DFT results

A Hf atom (in HfI3; bonded to 3 I, and to 3 O of the surface) of the adsorbed product of the step O-H* + HfI4 → O-HfI3* + HI on hydroxylated α-Al2O3(0001), with 15.3 bridging OH per nm² (coverage 0.73 per nm²) was studied in PBEsol ΔSCF on r²SCAN+rVV10 geometries (remark: its lab check passed, but had no case like this; its calibration, in a metal, may not carry over; the product may have lower forms; less sure for a transition metal in a compound), where its hafnium 4f7/2 ionisation energy referred to the adsorbate-free surface's vacuum level after calibration against a single measured line equals 20.48 eV. Within r²SCAN ΔSCF, interstitial Rh in β-Si3N4 (space group P63/m) (charge -1, atom: Si with 4 N at 1.76 to 1.81 Å and 1 Rh at 2.46 Å, 2.5 Å from the defect) (remark: such values missed their lab check; the frozen core may make Si's shifts 10 to 20% too large) is found to have a Si 2p core-electron binding energy shift (ΔCEBE) relative to the pristine lattice of -0.96 eV, an initial-state term of ΔE_B(Si 2p) (defective minus perfect crystal) of -0.62 eV and a screening contribution to the Si 2p binding-energy shift with respect to the pristine crystal of -0.34 eV. One Ne atom in H-free a-SiO_xC_y with 9 at.% C (cell composition Si42C10O64) (site of lowest insertion energy in one supercell, nearest atom of the unperturbed glass 3.03 Å from its center, tightest contact Ne–O 3.04 Å) was studied in r²SCAN on r²SCAN+rVV10 geometries (remark: not checked against measurements; the glass is a bond-switching model), where its gas insertion energy E_ins (w.r.t. the free gas, negative for binding) equals -0.05 eV. Within r²SCAN+rVV10, the band of the antisymmetric Si-H stretch of SiH3 bonded to Si (one mode per cell) at the reacting site after the step Si2H6(g) → Si2H5* + H* (at two bonded surface atoms (bare Ge and bare Ge)) on otherwise H-saturated Ge(110) surface (cell area 1.4 nm²) (remark: not checked against measurements; this method's intensities are noisy on Si and Ge, and weak ones by twofold or more; the product may have lower forms) is found to have an out-of-plane IR intensity per cell of 1.6 km/mol.